r2SCAN+rVV10, averaged at 300 K predicts that Tl2TeCl6 [Fm-3m] has a direction-averaged hole mass of 2.85 m_0.
DFT-PBE predicts that ordered Ba$_{0.5}$Ca$_{0.5}$Si [Pmmn] has a magnetic moment per atom of 0.00 μB/atom.
DFT-PBE gives CsCu$_{3}$Au$_{6}$ [P-31m] a ΔH$_{f}$ of -0.04 eV per atom.
DFT-r2SCAN gives Sr$_{2}$Cu$_{2}$O$_{5}$ [P4/mmm] a volumetric mass density of 5.73 g cm⁻³, an atomisation energy per atom of 4.58 eV per atom and a density of states at the Fermi level of 0.525 per eV per atom.
r2SCAN gives Ge(111) with mixed Br/OH/Sb termination (1/3 ML each) under +2.5% strain an ionization energy of 5.47 eV and an electron affinity of 5.47 eV.
DFT-r2SCAN predicts that IrCu4Zn [P-6] has an average volume per atom of 12.4 Å³/atom.
PBEsol predicts that In2O3: In2O3 with 1 N and 2 Sn added, and 2 In removed, in charge state +1, structure 31d8c6 has an energy referenced to the starting point of -0.17 eV.
r2SCAN+rVV10 predicts that Zn$_{2}$GaSe$_{3}$Br [Pm] has a ΔH$_{f}$ of -0.80 eV per atom.
r2SCAN+D4 predicts that NbIO$_{6}$ [P2$_{1}$] has a magnetic moment per atom of 0.00 μB/atom.
DFT-r2SCAN gives NaBiO3 [R3c] a volumetric mass density of 7.06 g cm⁻³ and an atomisation energy per atom of 3.61 eV per atom. Experimentally, NaBiO3 (R-3) has a density of 6.5 g/cm³ (given as relative density).
DFT-r2SCAN predicts that MgZn$_{2}$N$_{2}$ [Pmma] has a calculated bandgap energy of 0.16 eV.
DFT-r2SCAN predicts that BaSrY$_{2}$Pd$_{4}$ [Pmm2] has a magnetic moment per atom of 0.00 μB/atom.
DFT-r2SCAN predicts that UOsB$_{4}$ [Cmmm] has a highest magnetic moment on any atom of 1.52 μB, a magnetization of 0.00 T, an absolute value of the spin polarization at E$_{F}$ of 0.0 % and a lowest energy among non-FM spin configurations, referenced to FM of -8 meV per magnetic atom.
r2SCAN+D4 predicts that a (0001) slab of Lu$_{2}$HfO$_{4}$I$_{2}$ [P-3m1] has an E$_{surf}$ of 0.10 J m-2.
r2SCAN+rVV10 predicts that K$_{2}$TiTeO$_{6}$ [Fm-3m] has a ΔH$_{f}$ of -2.17 eV per atom.
DFT-HSE06 gives InSbO$_{4}$ [P2/c] a calculated bandgap energy of 2.66 eV.